With r2SCAN, we obtain for Mo (space group Im-3m) (stretched along [221], otherwise unconstrained) a Young's modulus (at small strain) of 280 GPa.
With r2SCAN, we obtain for Ta (space group Im-3m) (in compression along [100], other stresses relaxed) a Young's modulus (at small strain) of 139 GPa.
With r2SCAN, we obtain for Ge (space group Fd-3m) (stretched along [110], otherwise unconstrained) a Young's modulus (at small strain) of 135 GPa.
Calculations on HfO2 (space group P21/c) (baddeleyite structure, axes a < b < c, β = 100°, in compression along [100], other stresses relaxed) with r2SCAN yield a Young's modulus (at small strain) of 243 GPa.
With r2SCAN, we obtain for BN (space group F-43m) (stretched along [111], otherwise unconstrained) a Young's modulus (at small strain) of 996 GPa.
Calculations on SiC (space group P6<sub>3</sub>mc) (polytype 4H, tensile axis [10-11], other σ<sub>ij</sub> = 0) with r2SCAN yield a Young's modulus (at small strain) of 475 GPa.
With r2SCAN, we obtain for the gallium arsenide GaAs (space group F-43m) (stretched along [100], otherwise unconstrained) a Young's modulus (at small strain) of 86 GPa.
Calculations on the indium phosphide InP (space group F-43m) (stretched along [110], otherwise unconstrained) with r2SCAN yield a Young's modulus (at small strain) of 92 GPa.
With r2SCAN, we obtain for the titanium nitride TiN (space group Fm-3m) (compressive loading in the [110] direction, uniaxial stress state) a Young's modulus (at small strain) of 484 GPa.